Cs2SN2 (R-3m)
functional: WC
cell volume per atom: 28 A^3/atom

Ru4PdSi5 (P4/mmm)
functional: DFT (r2SCAN)
DOS near EF (about ±0.2 eV): 0.181 states/eV per atom